Simulation summary

[DFT (PBE)] AlSb in F-43m, neutral Al-on-Sb antisite, 32-atom cell (remark: doubtful): net spin magnetisation per cell = 0.250 Bohr magnetons, largest on-site spin moment = 0.012 Bohr magnetons
[rev-vdW-DF2] AlPS4 in I222, orthorhombic, iodine substitutional on sulfur, 6.25% I-doped (remark: doubtful): net spin magnetisation per cell = 0.333 Bohr magnetons, largest on-site spin moment = 0.071 Bohr magnetons
[DFT (PBE)] α-Si3N4, aluminum substitutional on silicon (site 1 of 2), on 1 of 12 sublattice sites (remark: doubtful): net spin magnetisation per cell = 0.499 Bohr magnetons, largest on-site spin moment = 0.104 Bohr magnetons
[DFT (PBEsol)] ordered Ga0.5Al0.5N in Cm, monoclinic, neutral aluminum-site vacancy (site 3 of 3), 24 atoms/cell (remark: doubtful: the moment doesn't fit the electron count, so bands are partly filled on this k-mesh): net spin magnetisation per cell = 1.181 Bohr magnetons, largest on-site spin moment = 0.413 Bohr magnetons
[DFT (PBEsol)] Ge6Si in C2/m, monoclinic, neutral germanium-site vacancy (site 5 of 6), 42 atoms/cell (remark: doubtful): net spin magnetisation per cell = 0.078 Bohr magnetons
[DFT (PBEsol)] ordered Ge1.5Si1.5N4 in Pm, monoclinic, carbon substitutional on nitrogen (site 6 of 8), on 1 of 16 sublattice sites: net spin magnetisation per cell = 1 Bohr magnetons, largest on-site spin moment = 0.345 Bohr magnetons
[DFT-LDA] ordered GaSe0.75S0.25 in P3m1, trigonal, neutral gallium-site vacancy (site 1 of 4), 32 atoms/cell (remark: doubtful): net spin magnetisation per cell = 0.211 Bohr magnetons, largest on-site spin moment = 0.039 Bohr magnetons
[DFT (PBE)] Cd2ZnSeSTe in Pmm2, N substituting for S (next to 2 Cd and 2 Zn), 1 in 4 (remark: doubtful): net spin magnetisation per cell = 0.257 Bohr magnetons, largest on-site spin moment = 0.063 Bohr magnetons